First-principles data

| Compound | Symmetry | Theory | Result |
|---|---|---|---|
| Ag2Mg3Br8 | C2/m | r2SCAN+rVV10 shifted to the HSE06 gap | refractive index at long wavelengths 1.91; electronic permittivity 3.64; refractive index at 589 nm 1.95; birefringence at long wavelengths 0.053; birefringence at 589 nm 0.060; Abbe number 30 |
| Ir$_3$RhCa$_2$Ge$_4$ | P-4m2 | r2SCAN meta-GGA | permittivity at 633 nm (ε1) -7.2; permittivity at 633 nm (ε2) 16 |